Q: What does harmonic transition-state theory on r²SCAN+rVV10//rev-vdW-DF2 give for chlorine abstraction from CpTiCl3* by Al(CH3)2* yielding CpTiCl2* and Al(CH3)2Cl* on the Al-terminated (110) surface of Al3Ti (remark: the same calculation in rev-vdW-DF2 missed its lab check on barriers; an adsorbate has partly split; may include the slab's own magnetism; further bonds break past the saddle)?
A: The log10 of the reverse reaction rate per site in s⁻¹ at unit coverages and 300 °C is 5.5.

Q: What does r²SCAN+rVV10 give for an inhibitor layer of ethanol (bound by EtOH + OH* → C2H5O* + H2O) on a-SiO2 with an OH site density of 4.1 sites/nm² (in-plane cell area 1.45 nm², areal density of 0.7 molecules/nm²) (remark: one patch of a glass that a learned potential made; the slab has a lower form; this layer may not form)?
A: The average O-Si distance in the surface bonds is 1.62 Å, the mean Bader charge of the largest adsorbed fragment of a molecule is -0.80 e and the change in surface dipole moment per simulation cell from the uninhibited surface (positive when its positive end faces outward) is 0.03 e Å.

Task: estimate the r²SCAN+rVV10 on rescaled rev-vdW-DF2 geometries result for Cl in place of one Si atom in the top plane of the Si-terminated ZrSi2(021) surface (axes c < a < b, Cl relaxes off the site) (remark: the same calculation in rev-vdW-DF2 missed its lab check on pure metals).
Answer: substitution energy of Cl for Si (Cl referenced to gas-phase HCl minus ½ H2, Si to solid Si) -1.98 eV and E_seg (vs. equivalent site 5.6 Å deep, negative when this site is preferred) -4.04 eV

Q: What does PBE0-D3(BJ) give for gaseous GaCl3(CO)?
A: The r(Ga-Cl) between the central atom and the ligand is 2.125 Å, the r(Ga-C) between the central atom and the ligand is 2.312 Å, the central Ga atomic charge from intrinsic atomic orbitals is 0.73 e and the QTAIM charge on the central Ga is 1.65 e.

Task: estimate the r2SCAN result for cleavage through a sheet of S on Mo sites in the (110) plane of Mo in Im-3m (3.56 S per nm² or 1 per 4 primitive cells of the plane, neutral cell, cut between atomic planes 2.23 Å apart) (remark: not checked against measurements).
Answer: relaxed work of separation W_sep (both surfaces combined) 4.37 J/m2

Task: estimate the B2GP-PLYP-D3(BJ)//ωB97X-D3(BJ) result for the gas-phase dissociative ionization e⁻ + BH(AsH3) → B(AsH3) + H⁺ + 2 e⁻ (remark: not checked against measurements; a ground state's spin is unsure; a species has a lower, rearranged form; the neutral has a lower form).
Answer: Eth (thermochemical, 0 K) 17.16 eV

Task: estimate the DD-PBE0 result for vacant O site in amorphous Ga–Zn oxide (Ga:Zn = 1:2) (simulation cell of 156 atoms, sample ID 4, Fermi level at the conduction band bottom, energies vs. ½O2) (remark: a learned potential made the glass; not checked against measurements; the highest saddle's energy is only estimated).
Answer: ΔEf(min) + ΔEm(long-range) for charge state +2 5.90 eV

Task: estimate the r²SCAN+rVV10 result for silicon-doped tetragonal HfO2 (space group P42/nmc) with clustered, neighbouring dopants occupying 12.5% of the cation sites (Hf28Si4O64 cell at its equilibrium lattice parameters) (remark: not checked against measurements; the tetragonal cell is distorted, and is tetragonal only on average).
Answer: one third of the trace of the optical dielectric tensor 4.56